Q: What does rev-vdW-DF2 give for an adlayer of CH3O on Co(0001) (0.85 nm² cell) (remark: not checked against measurements)?
A: The adsorbate formation energy, averaged over all adsorbates at 8.2/nm², with respect to CH₄(g), H₂O(g) and H₂(g) is 0.62 eV, the adsorbate formation energy, averaged over all adsorbates at 9.4/nm², with respect to CH₄(g), H₂O(g) and H₂(g) is 0.76 eV and the adsorbate formation energy, averaged over all adsorbates at 10.6/nm², with respect to CH₄(g), H₂O(g) and H₂(g) is 0.97 eV.